Q: What does DFT-r2SCAN give for NiAs-type AlP in P63/mmc?
A: The phonon-limited resistivity at 300 K along the best direction is 24.59 μΩ cm.